Computed values

Si substituting for Ge in Ti2PtNiGe2 in P-4m2 (1 in 8) was studied in BEEF-vdW (remark: doubtful: it includes the strain energy of another functional's geometry), where its substitutional energy equals -0.24 eV.

Within DFT (LDA), Sn substituting for Bi in SrBi2Al2O7 in R32 (1 in 8) (remark: doubtful: it includes the strain energy of another functional's geometry) is found to have a substitutional energy of 0.33 eV.

A substitutional gallium impurity at the silicon site in Ca₂Pd₃Si in R3̄m, #166 (substituted fraction x = 1/4) was studied in MS-PBEl (remark: doubtful: it includes the strain energy of another functional's geometry), where its substitutional energy equals -0.15 eV.

A substitutional gallium impurity at the aluminum site in VMoMnFeAl in R3m, #160 (substituted fraction x = 1/7) was studied in DFT (r2SCAN), where its substitutional energy equals 0.42 eV.

Within hybrid DFT (HSE06), a substitutional phosphorus impurity at the sulfur site in Cu₂GeSSe₂ in Cm, #8 (substituted fraction x = 1/6) is found to have a substitutional energy of 0.92 eV.

A substitutional hafnium impurity at the titanium site in TiTa₆W in Pm3̄, #200 (substituted fraction x = 1/4) was studied in DFT (r2SCAN), where its substitutional energy equals 0.43 eV.

Within DFT (LDA), Rh substituting for Al in Ta3Al2C in P4132 (1 in 8) (remark: doubtful: it includes the strain energy of another functional's geometry) is found to have a substitutional energy of -1.05 eV.

Within hybrid DFT (HSE06), a substitutional germanium impurity at the oxygen site (site 1 of 4) in Ba₂ZnO₃ in C2/c, #15 (substituted fraction x = 1/12) is found to have a substitutional energy of 5.78 eV.